Within r²SCAN+rVV10, PH3/wz-ZnO(10-10), hydroxylated (terminal OH: 3.0 nm⁻², bridging OH: 3.0 nm⁻², H2O: 3.0 nm⁻²) (undissociated, 0.75 molecules/nm²) is found to have a closest nonbonded contact between adsorbate P and surface Zn of 3.55 angstrom and a largest-magnitude change in P-H bond length on adsorption (signed) of -0.005 angstrom.